CCSD(T) embedded in RPA+ predicts that migration of the S_{N}–Va_{N} pair in wurtzite aluminium nitride (charge state +2) (remark: The guest and the vacancy have formal charges of one sign, so they may repel, and be kept together only by the definition; The program warned of gap_may_close; this method missed its lab check) has an energy barrier for diffusion within the (0 0 1) plane of 4.85 eV. HSE06 hybrid DFT gives N on O's site in MgSO4 in Pnma (site 4c at 0.35 0.25 0.46) a charge-state transition level (+/0) referenced to the VBM of 1.05 eV, a charge-state transition level (+/0) under the CBM of 6.79 eV, a charge-state transition level (0/-) referenced to the VBM of 2.97 eV and a charge-state transition level (0/-) under the CBM of 4.87 eV. r2SCAN meta-GGA predicts that a neutral N vacancy in Ti3VN4 in Cmmm (site 4h at 0.25 0 0.5, N-rich) has an unrelaxed formation energy E_f of 3.12 eV and a ΔM_tot of 0.0 μB. HSE06 hybrid DFT predicts that migration of the cobalt interstitial in bulk 2H-tungsten(IV) sulfide (charge state +1, unpaired electrons: 2) (remark: In earlier runs, with structures that HSE06 relaxed itself, its barrier was 0.54 eV, so r2SCAN's may not suit this or the later methods; this method missed its lab check) has an energy barrier for diffusion within the (0 0 1) plane of 0.40 eV. r²SCAN+rVV10 predicts that orthorhombic ordered GeSe0.5S0.5 in Pmc2_1, no. 26 has a vertical distance between the top and bottom atoms of a layer of 2.60 Å, a centre-to-centre layer separation in the crystal of 5.37 Å and a shortest interatomic distance between layers of 3.33 Å. r2SCAN meta-GGA gives the cubic TiNb3N4(211) surface in Pm-3m, no. 221 (top layer half a plane of Nb2N2, then TiNbN2) a γ_surf of 2.18 J/m2. r2SCAN meta-GGA predicts that the hexagonal NaNd3GeS7(11-20) surface in P6_3, no. 173 (top layer Nd, then S) (remark: 4f levels left out) has a theoretical band gap energy at the crystal face of 1.38 eV. HSE06 hybrid DFT predicts that a disordered solid solution of Mg0.375Zn0.625SiN2 in Pna2_1, no. 33 has a bandgap calculated with spin–orbit coupling (SOC) of 5.04 eV, a theoretical E_g^dir of 5.48 eV and a theoretical band gap bowing parameter of 0.31 eV. HSE06 hybrid DFT gives Be on Ga's site next to Si on As's site in zinc-blende GaAs in F-43m a net magnetic moment of the defect with charge 0 of 0 μB, a net magnetic moment of the defect with charge -1 of 1 μB and a net magnetic moment of the defect with charge -2 of 0 μB. r2SCAN meta-GGA predicts that hexagonal Y4GeN3 in P6_3/mmc, no. 194 has a distance between the nearest yttrium and nitrogen atoms of 2.37 Å and a distance between the nearest yttrium and germanium atoms of 3.04 Å. r²SCAN+rVV10 with HSE06 band edges predicts that H_{i} in cubic RbPaS3 in Pm-3m, no. 221 has a charge-state transition level (+/0) referenced to the VBM of 1.61 eV, a charge-state transition level (+/0) under the CBM of 0.51 eV, a charge-state transition level (0/-) referenced to the VBM of 1.64 eV and a charge-state transition level (0/-) under the CBM of 0.49 eV. r2SCAN meta-GGA predicts that a random alloy of Ti1.476Zr0.524Cu in I4/mmm has a ΔE_mix of 27.7 meV/atom, a mixing enthalpy interaction parameter of 0.215 eV per shared site, a crystal density of 6.18 g/cm³ and an excess volume relative to Vegard's law of 0.4 %.